First-principles data

| formula | symmetry | system | theory | remark | surface energy per unit area [J/m2] |
|---|---|---|---|---|---|
| BiInTeO6 | P-31c | (0001) facet | r²SCAN | - | 0.66 |
| NbAl2 | P6_3/mmc | (10-12) facet | r²SCAN | - | 1.58 |
| Ti8Rh7Al15 | Imm2 | (100) surface | r²SCAN | - | 2.07 |
| LaCoAl4 | Pmma | (102) surface, no spin | r²SCAN | - | 1.41 |
| NaCdBi | Pnma | (013) surface | r2SCAN+rVV10 | - | 0.46 |
| Cu2CdSiTe3S | Cm | (11-2) facet | r2SCAN+rVV10 | - | 0.53 |
| Ca3Cu4 | Cmcm | (010) facet | r²SCAN | - | 0.67 |
| BaSrZnWO6 | F-43m | (331) facet | r²SCAN | perhaps lowered by a distortion | 1.11 |
| SnTa3S6 | P6_3/mcm | (0001) facet | r2SCAN+rVV10 | - | 0.31 |
| Y3Cu2Ga9 | Immm | (001) facet | r²SCAN | - | 1.15 |
| NbNi4 | Imma | (121) facet, non-spin-polarized | r²SCAN | - | 2.39 |
| ordered TiGe0.5Si1.5 | C222_1 | (131) facet | GGA-PBEsol | - | 1.87 |
| AgGa3(NO2)4(NO3)16 | P1 | (10-1) surface | r2SCAN+rVV10 | perhaps lowered by a distortion | 0.24 |
| LiGa | Fd-3m | (110) facet | r²SCAN | - | 0.72 |
| Cu5Si | P-62m | (11-21) surface | r²SCAN | - | 1.48 |
| Ti3O2 | R-3c | (01-12) facet | r²SCAN | - | 1.99 |